{"compound": "GaTeSiAs", "system": "2D sheet, two layers, turned 180°, Te over Si", "method": "GLLB-SC", "calculated band gap [eV]": 1.5}
{"compound": "intermetallic NiAl2", "space_group": "Fm-3m", "method": "HSEsol", "calculated band gap [eV]": 0.0}
{"compound": "U2SbAsSe2", "space_group": "P2_1/m", "system": "2 + 2 superlattice", "method": "BEEF-vdW", "calculated band gap [eV]": 0.0}
{"compound": "lanthanum zirconium cobalt silicide LaZrCo2Si2", "space_group": "P-3m1", "method": "v2-sregTM", "calculated band gap [eV]": 0.0}